First-principles data

Q: What does GGA-PBEsol give for a free-standing 2D crystal of tungsten(IV) telluride (WTe2)?
A: The work function φ is 4.43 eV.

Q: What does BLYP give for δ′-dititanium nitride(001) surface (d_slab = 8.9 Å)?
A: The work function φ is 3.24 eV.